First-principles data

YScB4 (space group No. 47), superlattice with 1/1 periodicity by r2SCAN meta-GGA => mean separation ⟨d⟩ between yttrium and its 12 closest neighbors 2.652 Å